{"compound": "Sc6FeTe2", "space_group": "P-62m, #189", "method": "DFT-r2SCAN", "bulk modulus [GPa]": 71}
{"compound": "KMnN2", "space_group": "Pnma", "method": "DFT-r2SCAN", "mass per unit volume [g/cm^3]": 3.40, "formation energy with respect to competing phases [meV per atom]": 50, "cohesive energy of the solid [eV per atom]": 3.76, "DOS(EF) [per eV per atom]": 0.32}
{"compound": "CeCu3Ir4O12", "space_group": "Im-3, #204", "method": "r2SCAN+U", "mass per unit volume [g/cm^3]": 10.12, "formation energy with respect to competing phases [meV per atom]": 96, "DOS(EF) [per eV per atom]": 0.34}
{"compound": "Zr6FeIn2", "space_group": "P-62m, #189", "method": "BEEF-vdW", "volume per atom [Å3/atom]": 21.8}
{"compound": "Li6VCl8 Suzuki phase", "method": "r2SCAN+U", "maximum spin polarization of the current over all directions [%]": 0.0, "maximum altermagnetic spin splitting [eV]": 0.00, "mean altermagnetic spin-splitting energy ⟨ΔE⟩ [eV]": 0.000}
{"compound": "Cs4Na5Sb3", "space_group": "P-43m, #215", "method": "r2SCAN+rVV10", "volume per atom [Å3/atom]": 41.4}
{"compound": "CuO", "space_group": "P6_222, #180", "method": "DFT-PBE", "formation energy from the elements [eV per atom]": -0.47, "measured": "CuO (tenorite, C2/c): formation enthalpy = -157.3 kJ/mol (298 K)"}
{"compound": "La2CuZn5", "space_group": "Amm2, #38", "method": "DFT-PBE", "formation energy from the elements [eV per atom]": -0.31}
{"compound": "LiNi2CrO4", "space_group": "Imma", "method": "r2SCAN+U", "formation energy from the elements [eV per atom]": -1.75}
{"compound": "P2NHF4", "space_group": "C2/c", "method": "r2SCAN+D4", "magnetic moment per atom [μ_B/atom]": 0.00}
{"compound": "CuInP2Se6", "space_group": "P31c, #159", "method": "DFT-r2SCAN", "volume per atom [Å3/atom]": 25.3}
{"compound": "RbCuF4", "space_group": "I4/mcm", "method": "DFT-r2SCAN", "maximum local moment m_max [μB]": 1.10, "Js [T]": 0.00, "energy gain of the FM state over the most stable alternative spin configuration [meV per magnetic atom]": -219}
{"compound": "KInBr3", "space_group": "P-3, #147", "method": "DFT-r2SCAN", "formation energy from the elements [eV per atom]": -1.40}
{"compound": "ScPt3", "space_group": "P63/mmc", "method": "DFT-PBE", "calculated Eg [eV]": 0.00}
{"compound": "FeRu2Be3", "space_group": "P63/mmc", "method": "DFT-r2SCAN", "volume per atom [Å3/atom]": 10.2}
{"compound": "defect chalcopyrite HgAl2Se4", "space_group": "I-4, #82", "method": "DFT-PBE", "magnetic moment per atom [μ_B/atom]": 0.00}
{"compound": "Tl2Ca4O5", "space_group": "P-3m1", "method": "DFT-HSE06", "calculated Eg [eV]": 2.47}
{"compound": "La4Ag4O9", "space_group": "Cm, #8", "method": "DFT-r2SCAN", "mass per unit volume [g/cm^3]": 6.16, "formation energy with respect to competing phases [meV per atom]": 79, "cohesive energy of the solid [eV per atom]": 5.30}
{"compound": "AlCmO3", "space_group": "Pnma, #62", "method": "DFT-r2SCAN", "mass per unit volume [g/cm^3]": 10.08, "cohesive energy of the solid [eV per atom]": 6.65}
{"compound": "Ni3CoO4", "space_group": "Pm-3m", "method": "DFT-r2SCAN", "formation energy from the elements [eV per atom]": -1.14}
{"compound": "LuMnPO", "space_group": "P4/nmm, #129", "method": "DFT-r2SCAN", "formation energy from the elements [eV per atom]": -2.14}
{"compound": "Li3Ti4O9", "space_group": "C2/m, #12", "method": "DFT-r2SCAN", "volume per atom [Å3/atom]": 9.9}
{"compound": "K4MnMo3O12", "space_group": "P1", "method": "r2SCAN+U", "calculated direct gap Eg^dir [eV]": 3.03}
{"compound": "TlFeCrF6", "space_group": "I-4m2, #119", "method": "r2SCAN+U", "calculated Eg [eV]": 1.95}